rev-vdW-DF2 predicts that adsorbed C₂H₄ on Rh(211) has a nearest surface Rh distance from adsorbate C of 2.11 Å, a longest C-H bond length in the adsorbate of 1.13 Å and an intramolecular C–C bond length of the adsorbed species of 1.43 Å.